Calculated properties

| Crystal | Space group | Case | Functional | Step in an electron's potential energy across the fault (going towards the cation face) [eV] |
|---|---|---|---|---|
| SiC | P63mc | stacking fault (3,2) on (0001), 4H polytype, Zhdanov numbers counted towards the Si face | HSE06 on r2SCAN geometries | -0.064 |